Calculated properties

r2SCAN run on Ga2Al3P5 (R3m), Si substituting for Ga (site 1 of 2), 25% Si finished: theoretical gap between the highest occupied and lowest unoccupied levels = 0.000 eV
r2SCAN+rVV10 run on Ge2As2Te5 (P-3m1), Au substituting for Ge, 1 in 8 finished: theoretical gap between the highest occupied and lowest unoccupied levels = 0.000 eV
r2SCAN run on ordered AlP0.25Sb0.75 (R3m), neutral P-site vacancy, supercell of 32 atoms finished: theoretical gap between the highest occupied and lowest unoccupied levels = 0.000 eV
LDA run on ordered Mg2Si0.25Ge0.75 (Pm-3m) finished: theoretical gap between the highest occupied and lowest unoccupied levels = 0.079 eV, theoretical max. energy gap near EF = 0.244 eV
LDA run on InGa3Al2As6 (P1), Si on the As site (site 6 of 6), 1 out of 12 finished: theoretical gap between the highest occupied and lowest unoccupied levels = 0.000 eV
r2SCAN+D3(BJ) run on ordered GaP0.875As0.125 (R3), Ge on the P site (site 3 of 3), 1 out of 14 finished: theoretical gap between the highest occupied and lowest unoccupied levels = 0.000 eV
r2SCAN0 run on RuAl2 (I4/mmm), Ta on the Ru site, 1 out of 9 finished: theoretical gap between the highest occupied and lowest unoccupied levels = 0.000 eV
optB88-vdW run on ordered Hf0.5Zr0.5SnS4 (C2/m), neutral S-site vacancy (next to 1 Hf, 1 Sn and 1 Zr), supercell of 24 atoms finished: theoretical gap between the highest occupied and lowest unoccupied levels = 0.000 eV